Simulation summary

Task: estimate the AM05 result for Au<sub>5</sub>AgO<sub>4</sub> (C2/m).
Answer: average volume per atom 15.8 Å3/atom

Task: estimate the MACE-MPA-0 (machine-learned potential) result for Ca2Ti2S5O (Fmm2).
Answer: average volume per atom 18.9 Å3/atom

Task: estimate the GGA-PBEsol result for Ga<sub>5</sub>Fe<sub>2</sub>Ba (C2/m).
Answer: average volume per atom 18.2 Å3/atom

Task: estimate the LDA result for Ni<sub>3</sub>Mg (P6<sub>3</sub>/mmc).
Answer: average volume per atom 11.3 Å3/atom

Q: What does PET-OMat-S (machine-learned potential) give for GaCoRuV (P4mm)?
A: The average volume per atom is 12.9 Å3/atom.

Task: estimate the MACE-MPA-0 (machine-learned potential) result for Sn<sub>2</sub>PdRuTa<sub>2</sub> (I-42d).
Answer: average volume per atom 19.9 Å3/atom

Q: What does GGA-PBEsol give for Sr2Cu2ZnO2Se2 (I4/mmm)?
A: The average volume per atom is 16.3 Å3/atom.

Task: estimate the PET-OMat-S (machine-learned potential) result for La<sub>2</sub>PAs (P4/mmm).
Answer: average volume per atom 28.7 Å3/atom

Q: What does r²SCAN give for Al<sub>2</sub>NiCo<sub>5</sub>Nb<sub>4</sub> (Amm2)?
A: The average volume per atom is 13.1 Å3/atom.

Q: What does r²SCAN give for Al<sub>6</sub>Au<sub>3</sub>Co (P3m1)?
A: The average volume per atom is 16.3 Å3/atom.

Task: estimate the r²SCAN result for Sn<sub>2</sub>Ba<sub>2</sub>S<sub>5</sub>O (I4/mmm).
Answer: average volume per atom 23.6 Å3/atom

Task: estimate the GGA-PBEsol result for GaKTe<sub>2</sub> (I-42d).
Answer: average volume per atom 35.2 Å3/atom